Boltzmann equation in r2SCAN predicts that EuAl2S4 (Cccm) (remark: without scattering by spins) has a κph anisotropy ratio (max/min, 300 K, r2SCAN-BTE) of 3.84, a smallest eigenvalue of the κL tensor at 300 K (r2SCAN-BTE) of 2.07 W m⁻¹ K⁻¹ and an average lattice thermal conductivity at 300 K (r2SCAN) of 4.05 W m⁻¹ K⁻¹. Boltzmann equation in r2SCAN, with Mg's mass set to 63 gives BaMgCoN₂ (#12) (temperature: 300, mass of: Mg, mass: 63.0) (remark: without scattering by spins) a Tr(κph)/3 at T = 300 K from the phonon Boltzmann equation at the r2SCAN level, with one atomic species assigned a different mass of 4.20 W m⁻¹ K⁻¹, a maximum directional κL at 300 K from the r2SCAN phonon Boltzmann transport equation with one element's mass modified of 5.41 W m⁻¹ K⁻¹, a κ_lat along the lowest-conductivity axis (T = 300 K, BTE, r²SCAN, mass of one atomic species changed) of 3.03 W m⁻¹ K⁻¹, a ratio of maximum to minimum directional lattice thermal conductivity at 300 K from the Boltzmann transport equation with r2SCAN and an altered atomic mass for one element of 1.78, a r2SCAN BTE isotope-pure κph at T = 300 K, averaged over directions, with one element assigned a different mass of 4.23 W m⁻¹ K⁻¹ and a BTE-calculated LTC along the a axis at 300 K using r2SCAN with one element assigned a different mass of 3.08 W m⁻¹ K⁻¹.